Computed values

With HSE06+D3, we obtain for LuHBrI (P3m1) an energy relative to the P-3m1 ordering with 10% unlike pairs of 0.056 meV per atom.